When initially adsorbate-free CoSi₂(111) with an outermost Si-Co-Si trilayer, bearing 8.2 adsorbed Br atoms per nm² (surface unit cell of 1.10 nm²) is calculated with r²SCAN+rVV10, the avg. Bader partial charge prior to modification, surface Si binding 1 added Br is 0.41 e, the mean Bader charge of surface Si bonded to 1 added Br, after modification is 0.91 e, the mean Si–Co back-bond length before modification, for back bonds that stay intact, surface Si bonded to 1 of the added Br is 2.264 Å and the mean bond distance from surface Si carrying 1 added Br to its back-bonded Co neighbours, intact bonds, after modification is 2.388 Å.
When the band of the C-H stretch of CH2 bonded to C and Ga (the lower in wavenumber of 2 such; one mode per cell) at the reacting site after the step O-H* + GaEt3 → O-GaEt2* + C2H6 on hydroxylated (-111) surface of monoclinic HfO₂ with 2.3 terminal OH/nm² and 2.3 bridging OH/nm² (1.3 nm² supercell) is calculated with rev-vdW-DF2 (remark: such values missed their lab check in r2SCAN+rVV10; the product may have lower forms), the harmonic vibrational wavenumber ν̃ is 2870 cm-1.
We ran r2SCAN on the La-C pair (La_{Zr}–C_{O}) in monoclinic zirconium(IV) oxide (space group P2₁/c, monoclinic) (charge 0, at a 4-fold site of O, C1 symmetry, atom: the defect's C, with 1 O, 3 Zr and 1 La as neighbours) and found that its on-site force constant along the stiffest axis (all other atoms fixed) is 30.1 eV/Å², its middle eigenvalue of the on-site force-constant matrix with all other atoms held fixed is 25.9 eV/Å² and its self-force constant along the softest principal axis with the rest of the lattice frozen is 8.17 eV/Å².
We ran PBEsol on HSE06 geometries on the N-Al pair (N_{O}–Al_{Zr}) in HfZrO₄ (hafnium zirconate) (space group Pc, monoclinic) (polar orthorhombic phase, Hf and Zr in alternate (001) planes, charge -1, spin 1/2, on the O site with 1 Hf and 2 Zr at a mean 2.11 Å, about C1 symmetry, nucleus: Hf with 6 O at 2.02 to 2.32 Å and 1 N at 2.22 Å, 2.22 Å from the atom with the most spin) and found that its net spin within the atom's Voronoi cell is -0.002 electrons.